Relaxed structures from a DFT study of the aqueous oxidation of the Si-H bond of Si-H on the dimer of a nine-atom cage cut from Si(100) and capped with H (a cluster model of silicon) by H2O2 with NH3; 3 further explicit waters, its parts already together, multistep oxidation

They can include metastable forms and fragments. Learned potentials proposed many of the starting structures.

The reactants' complex (25 H, 1 N, 5 O and 9 Si atoms, singlet), relaxed in B3LYP-D4 in a continuum of water:
40
pbc="F F F"
Si -3.501 0.394 -1.859
Si -2.036 0.834 -0.07
Si -0.276 2.158 -0.883
Si 0.76 0.646 -2.359
Si -0.562 0.771 -4.304
Si -2.388 -0.575 -3.691
Si -1.222 -2.477 -2.957
Si 0.331 -1.511 -1.473
H 1.547 -2.347 -1.29
Si -0.906 -1.146 0.493
O 2.444 1.213 3.804
O 1.802 1.642 2.585
N -0.7 1.926 3.396
O 2.541 0.099 0.462
O 1.955 -1.439 3.879
O 2.977 -2.342 1.52
H -4.583 -0.523 -1.4
H -4.149 1.666 -2.287
H -2.789 1.449 1.059
H -0.769 3.361 -1.609
H 0.614 2.615 0.215
H 2.2 0.924 -2.61
H -0.942 2.169 -4.645
H 0.118 0.174 -5.489
H -3.348 -0.838 -4.8
H -2.091 -3.487 -2.293
H -0.556 -3.133 -4.118
H -0.059 -0.95 1.697
H -1.842 -2.272 0.761
H 2.278 0.228 3.818
H 0.812 1.754 2.868
H -0.722 2.308 4.344
H -1.203 1.036 3.424
H -1.251 2.558 2.811
H 2.263 0.676 1.216
H 3.245 0.585 0.01
H 2.325 -1.85 3.056
H 2.435 -1.855 4.611
H 2.85 -1.476 1.05
H 2.397 -2.967 1.059

The products' complex (25 H, 1 N, 5 O and 9 Si atoms, singlet), relaxed in B3LYP-D4 in a continuum of water:
40
pbc="F F F"
Si 2.858 1.74 3.464
Si 0.511 1.726 3.607
Si -0.23 -0.481 3.911
Si 0.445 -1.457 1.88
Si 2.742 -1.866 2.174
Si 3.623 0.277 1.791
Si 2.551 0.772 -0.242
Si 0.283 0.27 0.226
H -1.014 -1.611 -1.47
Si -0.416 2.149 1.49
O -1.33 -2.525 -1.748
O -0.631 -0.086 -1.063
N -3.086 0.794 -1.568
O 0.033 0.811 -3.464
O -2.582 0.481 -4.368
O -2.89 -2.246 -3.966
H 3.33 3.123 3.169
H 3.44 1.347 4.779
H 0.058 2.666 4.673
H 0.352 -1.153 5.106
H -1.714 -0.491 4.061
H -0.326 -2.69 1.549
H 3.269 -2.81 1.148
H 3.071 -2.423 3.516
H 5.112 0.312 1.724
H 3.109 -0.116 -1.305
H 2.769 2.18 -0.68
H -1.903 2.206 1.62
H 0.027 3.45 0.912
H -0.523 -3.042 -1.889
H -3.262 1.744 -1.23
H -3.098 0.776 -2.611
H -3.811 0.169 -1.201
H -2.111 0.458 -1.262
H -0.161 0.455 -2.546
H 0.664 0.186 -3.85
H -2.701 -0.497 -4.323
H -1.626 0.614 -4.163
H -2.292 -2.391 -3.186
H -2.541 -2.822 -4.663

An intermediate (25 H, 1 N, 5 O and 9 Si atoms, singlet), relaxed in B3LYP-D4 in a continuum of water:
40
pbc="F F F"
Si 3.832 -1.906 -0.478
Si 3.65 -1.518 1.829
Si 3.385 0.782 2.21
Si 1.287 1.173 1.223
Si 1.785 1.203 -1.078
Si 1.923 -1.085 -1.578
Si -0.038 -1.955 -0.6
Si -0.178 -0.694 1.403
H -1.109 -0.848 2.563
Si 1.501 -2.167 2.516
O -1.598 0.253 0.485
O -2.185 1.338 1.272
N -2.11 1.152 -2.084
O -3.858 -1.204 0.102
O -4.713 0.026 -2.188
O -1.6 3.5 -0.366
H 5.051 -1.264 -1.051
H 3.961 -3.371 -0.731
H 4.838 -2.089 2.535
H 4.44 1.653 1.617
H 3.374 1.045 3.679
H 0.702 2.48 1.641
H 3.055 1.923 -1.384
H 0.712 1.857 -1.878
H 2.017 -1.366 -3.042
H 0.107 -3.416 -0.34
H -1.149 -1.806 -1.587
H 1.347 -3.651 2.348
H 1.497 -1.966 4.006
H -1.47 0.858 -2.827
H -1.943 2.137 0.742
H -3.08 0.827 -2.292
H -2.078 2.174 -1.978
H -1.819 0.74 -1.162
H -4.419 -1.038 0.875
H -3.017 -0.705 0.28
H -4.495 -0.479 -1.363
H -4.861 -0.649 -2.868
H -2.081 4.309 -0.134
H -0.662 3.747 -0.318
